slab model of the orthorhombic Pca21 HfO2 (111) surface (free-standing, 5 cation layers), spontaneous polarization along c, positive termination takes up 1 NH2⁻ and negative termination 1 H⁺, both per 45 Å² / r2SCAN+rVV10 (remark: not checked against measurements) / polar displacement at the film center normalized to the bulk value (along the bulk polar direction) 103 % / size of the in-plane polar shift between the cation and anion sublattices in the middle of the film 0.233 angstrom / polar displacement Δz (cation minus anion) in the central layers of the slab, toward the positive surface 0.180 angstrom
slab model of the orthorhombic Pca21 Hf0.5Zr0.5O2 (001) surface (free-standing, 6 cation layers), polarization along c, alternating Hf and Zr planes, 1×2 supercell, 1 O²⁻ moved from the negative to the positive surface per 53 Å² cell / r2SCAN+rVV10 (remark: not checked against measurements; it may have no barrier to the lower form; only metastable) / polar displacement at the film center normalized to the bulk value (along the bulk polar direction) 110 % / size of the in-plane polar shift between the cation and anion sublattices in the middle of the film 0.014 angstrom / polar displacement Δz (cation minus anion) in the central layers of the slab, toward the positive surface 0.317 angstrom
a free-standing (101) film of 8 cation layers cut from polar orthorhombic (Pca21) ZrO2, polar axis c, with 1 × (F⁻ added on the positive face and H⁺ added on the negative face) per 37 Å² cell / r2SCAN+rVV10 (remark: not checked against measurements) / polar displacement at the film center normalized to the bulk value (along the bulk polar direction) 113 % / size of the in-plane polar shift between the cation and anion sublattices in the middle of the film 0.227 angstrom / polar displacement Δz (cation minus anion) in the central layers of the slab, toward the positive surface 0.234 angstrom